crystal, symmetry, system, theory, remark, result
AlBAs2, -, "thin (11-20)-oriented layer, about 9 Å thick ({110} on the underlying cubic axes), with P for the outermost As", PBE, -, computed smallest direct gap 0.800 eV
platinum silicide PtSi4, P4/nbm, -, PBE, -, lattice constant a 5.750 Å; lattice constant c 4.618 Å; density 6.687 g/cm³; mean distance to the nearest neighbour 2.507 Å; shortest distance between two atoms 2.507 Å
indium aluminum oxide InAlO3, R32, "zinc substituting for indium (Zn_In), 1 in 8", PBE, -, net spin moment of the cell 0.911 μB; largest spin moment on one atom 0.079 μB
TlInHf2O6, Amm2, -, PBEsol, doubtful, formation energy -2.4 eV per atom
cesium potassium sulfide CsKS, F-43m, "(110) surface plane, 13.7 Å film", r²SCAN, doubtful: it includes the strain energy of another functional's geometry, surface energy 0.2 J/m²
(100) strontium monosilicide surface, Cmcm, 7.1 Å film, PBE+D4, -, work function 3.3 eV
(001) manganese ditelluride surface, Pa-3, 13.4 Å film, PET-OMat-S (machine-learned potential), -, surface energy 0.5 J/m²
Al4P3Sb, Amm2, "neutral antimony-on-aluminum antisite (Sb_Al) (next to 2 P and 2 Sb), 32-atom cell", LDA, -, largest spin moment on one atom 0.000 μB
Ag4SeTe, Pc, "neutral selenium-on-tellurium antisite (Se_Te), 24-atom cell, from the pure elements", PBE, doubtful: it includes the strain energy of another functional's geometry, formation energy -0.2 eV
Al8Te2Se3S3, P3m1, -, PET-OMat-S+D3(BJ) (machine-learned potential), -, elastic constant C44 7.53 GPa; highest zone-centre vibration of the computed cell 456.1 cm⁻¹
cadmium mercury zinc sulfide CdHgZn3S5, R3m, -, PBEsol, -, computed band gap 0.8 eV
(11-20) Al3PAs2 surface, P3m1, 4.0 Å film, PBE+D3, doubtful: it includes the strain energy of another functional's geometry, surface energy 0.8 J/m²